Computed values

[PBE] NbSSe, sheet, on the lattice of MoSSe: lowest optical phonon at the zone centre (negative if imaginary) = 158.6 cm⁻¹
[WC] CdLi (Fd3̄m), in the LiAl lattice: lowest optical phonon at the zone centre (negative if imaginary) = 159.7 cm⁻¹
[MACE-MPA-0 (machine-learned potential)] CuHfPZr (P2₁/m): lowest optical phonon at the zone centre (negative if imaginary) = 91.26 cm⁻¹
[PBEsol] tetragonal PbTiO3 (P4mm), +1.6% uniaxial strain along [110]: lowest optical phonon at the zone centre (negative if imaginary) = 73.38 cm⁻¹
[PBEsol] α-PbO2-type tin dioxide, ε_biax = +1% in the (010) plane: lowest optical phonon at the zone centre (negative if imaginary) = 133.6 cm⁻¹
[MACE-MPA-0 (machine-learned potential)] ZnRuAs2 (R3m): lowest optical phonon at the zone centre (negative if imaginary) = 44.72 cm⁻¹
[PBEsol] C₄Si₃W (P3m1): lowest optical phonon at the zone centre (negative if imaginary) = 49.83 cm⁻¹
[LDA] cobalt blue (CoAl₂O₄) (remark: not the ground state): lowest optical phonon at the zone centre (negative if imaginary) = 198.3 cm⁻¹
[LDA] Sn2GeSi5 (Pm): lowest optical phonon at the zone centre (negative if imaginary) = 30.30 cm⁻¹
[PBE] CsF₃Hf (Pm3̄m) (remark: doubtful): lowest optical phonon at the zone centre (negative if imaginary) = 74.01 cm⁻¹
[PBE] Al₄AsSb₃ (R3m): lowest optical phonon at the zone centre (negative if imaginary) = 44.35 cm⁻¹
[PBE+D3(BJ)] MoS₄W (Pm), +1% (001) biaxial strain, out-of-plane dimension fixed: lowest optical phonon at the zone centre (negative if imaginary) = 145.5 cm⁻¹, mean electronic relative permittivity = 12.46, long-wavelength refractive index (mean over directions) = 3.530